DFT results

Within DFT (r2SCAN), a Ca-on-W substitution in tungsten silicide [I4/mmm] (rich limits set by the pure elements or spontaneous vacancies, ignoring other compounds) (remark: not checked against measurements; may not be converged with the cell's size) is found to have a solution energy of Ca under W-rich conditions, relative to bulk Ca of 4.12 eV and a solution energy of Ca under Si-rich conditions, relative to bulk Ca of 3.19 eV.
Within DFT (r2SCAN), a Ta-on-Si substitution in trinickel silicide [Pm$\bar{3}$m] (remark: not checked against measurements) is found to have a solution energy of Ta relative to bulk Ta and bulk Si of 0.73 eV.